DFT results

Formula	Functional	dTS(ad–N), shortest, lowest-barrier hop [Å]	hTS of the easiest hop (zero at the clean surface's outermost atom) [Å]	Bader charge at the transition state of the lowest-barrier hop [e]	Adatom local spin magnetic moment, magnitude, by Hirshfeld analysis at the saddle of the minimum-barrier hop [Bohr magnetons]
Y/GaN(10-10) (single adatom, bare surface)	r2SCAN+rVV10	1.97	1.77	1.53	0.16